Simulation summary

1. interfacial C in the Mo(110)/N-TaN(0001) coincidence interface (N-terminated TaN, WC structure type), optimal segregation site, A = 1.05 nm² per solute, coincidence lattice of 15:14 surface meshes, azimuthal rotation 0.4°, TaN strained by 1.4% and -0.7%: r²SCAN (remark: an idealized interface, with no sites tried inside the TaN) distance from the C solute to the nearest Mo atom 2.06 Å, Bader charge of the C solute -1.57 e, V_Vor(C solute) 9.3 Å3